Simulation summary

Formula & Space group & Method & Shear modulus (Hill average) [GPa] & Young's modulus (Hill average) [GPa] & Poisson's ratio (Hill average) & Longitudinal speed of sound in a polycrystal [km/s] & Transverse speed of sound in a polycrystal [km/s] & Elastic Debye temperature [K] \\
\hline
monoclinic NbMo5 intermetallic & C2/m & PET-MAD-S 1.6 (machine-learned potential) & 85.11 & 218.0 & 0.281 & 5.314 & 2.935 & 386.1 \\